Calculated properties

Compound  Symmetry  Functional  Result
Al₂Co₄GaMn  Pmmm  PET-OMat-S (machine-learned potential)  lowest zone-centre optic mode frequency (negative when imaginary) 97.83 1/cm
O₂S₂Sr₂Zr  I4/mmm  GGA-PBEsol  lowest zone-centre optic mode frequency (negative when imaginary) 86.51 1/cm; direction-averaged optical dielectric constant 5.616; photon energy at which the absorption coefficient reaches 10 μm⁻¹ 3.011 eV; spectral reflectance at 589 nm 21.50 %; optical constant n at 589 nm 2.729; absorption index k at 589 nm 0.003